With rev-vdW-DF2, we obtain for Zn₂PdAg₃Si₄ (C2) (remark: doubtful: it includes the strain energy of another functional's geometry) an alloy formation enthalpy from the C2/m parent compounds Pd₂ZnSi₂ and Ag₂ZnSi₂ of -4.267 meV per atom.